At the transition-state theory with Eckart tunneling on ωB97M-V//ωB97X-D3(BJ) level, the gas-phase protolysis Pt(MeCp)(CH3)3 + (CH3)2NNH2 → Pt(CH3N(CH3)NH)(MeCp)(CH3)2 + CH4 (remark: this method missed its lab check on rates) shows a log10 k$_{HPL}$ at 100 °C (k in cm³/molecule/s) of -43.1, a log10 k$_{HPL}$ at 200 °C (k in cm³/molecule/s) of -37.7, a log10 k$_{HPL}$ at 300 °C (k in cm³/molecule/s) of -33.9 and a log10 k$_{HPL}$ at 400 °C (k in cm³/molecule/s) of -31.3.